Calculated properties

PBEsol on HSE06 geometries gives N on C's site next to S on C's site in C [Fd-3m] (charge 0, spin 1/2, about Cs symmetry, nucleus: C with 4 C at 1.53 to 1.58 Å, 2.95 Å from the atom with the most spin, mean of 2 alike) (remark: this charge is never the stable one) an A_iso(¹³C) of 55.1 MHz, an axial component b of the carbon-13 hyperfine tensor (A∥ = a + 2b) of 0.80 MHz and a Voronoi spin population of the atom of 0.013 electrons. HSE06 predicts that the (Ti_Si + Si_C) complex in 4H-SiC (4H polytype, charge +1, spin 1/2, on the quasi-cubic site of C and the quasi-cubic site of Si, about C3v symmetry, nucleus: C with 4 Si at 1.97 to 2.00 Å and 1 Ti at 2.16 Å, 4.66 Å from the atom with the most spin) has an A_iso(¹³C) of 2.84 MHz, an axial component b of the carbon-13 hyperfine tensor (A∥ = a + 2b) of 3.10 MHz, a Voronoi spin population of the atom of 0.022 electrons, a local s-channel spin population (PAW-sphere projection) of 0.001 electrons and a spin-up minus spin-down p occupation in the atom's PAW sphere of 0.011 electrons.